DFT results

| Formula | Case | Method | Remark | Result |
|---|---|---|---|---|
| Ta_6 on clean tetragonal W₂N(001) (β-Mo₂N structure) | lowest in energy among the flat-lying isomers | GGA-PBEsol | the surface is metastable, as it has a lower form | shortest Ta-Ta distance in the cluster 2.75 Å; min. distance to a surface nitrogen atom 2.00 Å; net atomic charge summed over the cluster, Bader method 2.00 e; Hirshfeld-partitioned net spin moment on the supported cluster 0.0 μ_B; cluster–support adhesion energy, E_adh (gas-phase cluster fixed in the adsorbed geometry as reference, positive for binding) 28.48 eV |
| a 2-atom Ta cluster on W(110) | lowest flat-lying form | r2SCAN+rVV10 | - | shortest Ta-Ta distance in the cluster 2.70 Å; min. distance to a surface tungsten atom 2.55 Å; net atomic charge summed over the cluster, Bader method 0.48 e; Hirshfeld-partitioned net spin moment on the supported cluster 0.0 μ_B; cluster–support adhesion energy, E_adh (gas-phase cluster fixed in the adsorbed geometry as reference, positive for binding) 12.55 eV |